Calculated properties

formula & system & functional & remark & H detachment energy to a free atom (electron chemical potential at the Ge conduction band bottom, positive if bound) [eV] \\
\hline
regular Ge-Ge bond with an added H atom near the nitrided GeO$_2$/Ge(001) interface & 1.1 Å on the germanium side of interface no. 2 & HSE06 & one site in one model; the passivant doesn't stay bonded at the defect; the defect moves or rebonds away from this site; its depth differs with its charge; not checked against measurements & 2.21 \\